Computed values

r²SCAN+rVV10 predicts that ZnIn2SnO6 in #73 has a magnetization M of 0.00 Bohr magnetons per atom.
r²SCAN gives Pb2Ni2O7 in #227 a magnetization M of 0.18 Bohr magnetons per atom.
r²SCAN+U gives BaNi2HfO6 in #6 (remark: the magnetic order is undecided) a magnetization M of 0.00 Bohr magnetons per atom.
r²SCAN predicts that Ti3Cu2Al in #227 has a magnetization M of 0.49 Bohr magnetons per atom.
r²SCAN predicts that CoNiSi4 in #166 has a magnetization M of 0.00 Bohr magnetons per atom.
r²SCAN+rVV10 gives CuGaGeP3 in #129 a magnetization M of 0.00 Bohr magnetons per atom.
r²SCAN+rVV10 gives LaAl3Te6 in #15 a magnetization M of 0.00 Bohr magnetons per atom.
HSE06+D3 gives vanadium diselenide (VSe2) in #205 a magnetization M of 1.00 Bohr magnetons per atom.
HSEsol gives AgZn2InSe4 in #164 a magnetization M of 0.00 Bohr magnetons per atom.
r²SCAN predicts that Ta3Ni2Ga in #12 (remark: the magnetic order is undecided) has a magnetization M of 0.03 Bohr magnetons per atom.
r²SCAN+rVV10 gives Bi2NiS5 in #2 a magnetization M of 0.00 Bohr magnetons per atom.
r²SCAN predicts that Sr3ZnPb2Sn in Imm2 has a magnetization M of 0.00 Bohr magnetons per atom.
r²SCAN gives LiBa2TcO6 in #225 a magnetization M of 0.00 Bohr magnetons per atom.
r²SCAN gives AlTa3N6 in #146 a magnetization M of 0.00 Bohr magnetons per atom.
GGA-PBEsol predicts that Ir2OsO6 in #136 has a magnetization M of 0.00 Bohr magnetons per atom.
r²SCAN gives Mn4AlSi3 in #63 a magnetization M of 0.00 Bohr magnetons per atom.
r²SCAN+U predicts that Cu3FeSc2Rh2O9 in P-6m2 (remark: the magnetic order is undecided) has a magnetization M of 0.00 Bohr magnetons per atom.
r²SCAN+rVV10 predicts that ordered AlSb0.8P0.2 in #5 has a magnetization M of 0.00 Bohr magnetons per atom.
r²SCAN gives La2AlCr2N5 in P21/c a magnetization M of 0.00 Bohr magnetons per atom.
r²SCAN predicts that Mo3Ge2 in P321 has a magnetization M of 0.00 Bohr magnetons per atom.
r²SCAN+rVV10 gives Fe3As2 in #187 a magnetization M of 1.50 Bohr magnetons per atom.
r²SCAN predicts that Ca3LaGaSb4 in #36 has a magnetization M of 0.00 Bohr magnetons per atom.
r²SCAN predicts that Y2ZnRuO6 in P21/m (remark: the magnetic order is undecided) has a magnetization M of 0.00 Bohr magnetons per atom.
r²SCAN+rVV10 gives silver arsenide (Ag3As) in #44 a magnetization M of 0.00 Bohr magnetons per atom.